DFT results

- YPdAl₅ [P4/mmm], -1% [100] uniaxial strain: r²SCAN density of states within about 0.2 eV of the Fermi level 0.288 states/eV per atom, energy relative to the unstrained cell 1.092 meV/atom, uniaxial stress, positive in tension -1.945 GPa
- NaCl-type BaO, +3% shear deformation between [001] and [110]: GLLB-SC (remark: doubtful) hole mass (harmonic mean over directions) 1.104 m_e
- Ti₄Ru₅Al [P4/mmm], -2.4% [100] uniaxial strain: r²SCAN theoretical band gap 0.00 eV
- ordered Zr₀.₂₅Ti₀.₇₅O₂ [Pm], +1.2% [010] uniaxial strain: WC theoretical band gap 2.52 eV
- PdPt₄Ni₃ [I4/mmm], (110) in-plane biaxial strain of +1%: HSE06 density of states within about 0.2 eV of the Fermi level 0.418 states/eV per atom, spin polarisation near the Fermi level -35.87 %, largest spin moment on one atom 1.403 μB
- C₁₀H₆Cl₂N₂S₂ [P1̄], external pressure of 1 GPa: HSE06+D3(BJ) mean electron effective mass 0.82 m_e
- CdZn3S3Se [Pmm2]: PBEsol theoretical smallest direct gap 1.399 eV
- ReTe₂ [P3̄m1]: LDA (remark: doubtful: it includes the strain energy of another functional's geometry) energy relative to the trigonal prismatic (2H) structure 124.3 meV/atom
- Cs₂KIrO₆ [Fm3̄m]: MACE-MPA-0 (machine-learned potential) formation energy -1.19 eV/atom
- ScIn₂SiSe₂ [C2/c], external pressure of 1 GPa: SOGGA11 volume 23.0 Å³/atom
- ZrTi₄Ir [C2/m], (001) in-plane biaxial strain of +1.5%: CHGNet 0.3.0 (machine-learned potential) volume 17.5 Å³/atom
- Sc2Sb2STe5, sheet: HSE06 theoretical band gap 1.36 eV
- Ag [Fm-3m], +1.5% biaxial strain in the (110) plane: SevenNet-0 (machine-learned potential) energy relative to the unstrained cell 2.225 meV/atom, mean in-plane stress, positive in tension 1.328 GPa
- Na₆Si₂O₇ [C2/m]: HSE06 theoretical smallest direct gap 4.158 eV
- Co₂AuAl₄ [Imm2]: vdW-DF-cx density of states within about 0.2 eV of the Fermi level 0.509 states/eV per atom
- Y₂ZrIr₃ [P4/mmm]: LAK volume 20.0 Å³/atom